- USc$_{2}$P in P2$_{1}$/c, #14: DFT (r2SCAN) maximum local magnetic moment 2.47 Bohr magnetons, saturation magnetisation μ_0M_s 0.00 T, abs((N_↑ − N_↓)/(N_↑ + N_↓)) at E$_{F}$ 0.0 %, min(E$_{non}$-FM) − E$_{FM}$ -46 meV per magnetic atom
- B2 CoBe: DFT (r2SCAN) maximum local magnetic moment 0.51 Bohr magnetons, abs((N_↑ − N_↓)/(N_↑ + N_↓)) at E$_{F}$ 64 %